First-principles data

grain boundary diffusion of F along the Σ5 (310)[001] symmetric tilt grain boundary in fcc Ir by RPBE (remark: the same calculation in r2SCAN missed its lab check) => segregation energy from the energetically most favorable site in bulk iridium (negative if exothermic) -1.65 eV
N diffusion along the coherent interface of Ir(111) with Ru(0001), matched at 1:1 surface cells, rotated by 0°, Ru strained by 0.5% and 0.5% by RPBE (remark: the same calculation in r2SCAN missed its lab check; an idealized interface) => segregation energy from the energetically most favorable site in bulk iridium (negative if exothermic) -0.71 eV
diffusion of N along the Ir(111)–α-quartz SiO<sub>2</sub>(0001) coincidence boundary, SiO<sub>2</sub> being O-terminated, 13:4 coincidence cell, rotation angle 13.9°, SiO<sub>2</sub> strained by -0.4% and -0.4% by PBEsol (remark: the same calculation in r2SCAN missed its lab check; an idealized interface; some host atoms leave their sites in the lowest form) => segregation energy from the energetically most favorable site in bulk iridium (negative if exothermic) -2.12 eV
H diffusion along the coincidence interface of Ir(111) with two sheets of graphene, matched at 13:16 surface cells, rotated by 13.9°, graphene strained by -0.5% and -0.5% by rev-vdW-DF2 (remark: the same calculation in r2SCAN missed its lab check; an idealized interface) => segregation energy from the energetically most favorable site in bulk iridium (negative if exothermic) -1.38 eV